DFT results

| formula | symmetry | system | functional | result |
|---|---|---|---|---|
| TaNb | - | (100) film, about 10 Å thick ({100} on the underlying cubic axes), with Hf for the outermost Nb | DFT-PBEsol | mean NN distance 2.778 Å; geometric thickness (center to center of the outermost atoms) 8.236 Å; substituent–host NN distance in the slab 2.848 Å |
| PbSiN2 | P3m1 | sheet, 3 layers | PBE+D3(BJ) | mean NN distance 1.889 Å; geometric thickness (center to center of the outermost atoms) 17.89 Å; average interlayer distance d 7.188 Å |
| ZrMnAuIn(110) surface | #99 | 9.8 Å film | DFT-PBE | mean NN distance 2.765 Å; film thickness measured between the outermost atomic centers 7.868 Å; minimum distance between any two atoms 2.588 Å |
| HfPtSi(010) surface | #62 | 3.9 Å film | DFT-r2SCAN | mean NN distance 2.538 Å; film thickness measured between the outermost atomic centers 2.516 Å; minimum distance between any two atoms 2.466 Å |
| VAlO3(0001) surface | #148 | 18.2 Å film | DFT-PBEsol | mean NN distance 1.874 Å; film thickness measured between the outermost atomic centers 16.80 Å; minimum distance between any two atoms 1.805 Å |
| HfTiC2(11-20) surface | #166 | 6.4 Å film | DFT-PBE | mean NN distance 2.063 Å; film thickness measured between the outermost atomic centers 4.682 Å; minimum distance between any two atoms 2.022 Å |
| Ge2Al2S5 | #164 | 2D slab, 1 layer | rev-vdW-DF2 | mean NN distance 2.515 Å; geometric thickness (center to center of the outermost atoms) 12.01 Å; a-axis length 3.616 Å |
| gallium monotelluride (GaTe) | #160 | 2D slab, 1 layer | r²SCAN+D3(BJ) | mean NN distance 2.546 Å; geometric thickness (center to center of the outermost atoms) 4.949 Å; a-axis length 4.067 Å |